Computed values

Within DFT (r2SCAN), MgZn7O8 (F-43m) is found to have a volume of 12 Å³ per atom.
Within DFT (r2SCAN), Be3Si3O6N2 (R3) is found to have a heat of formation of -2.5 eV per atom.